At the r2SCAN+rVV10//rev-vdW-DF2 level, the reaction CO* → C* + O* on Al-terminated D023-ZrAl3(110) (remark: not checked against measurements) shows a ΔE of reaction with adsorbates at infinite separation of -1.75 eV.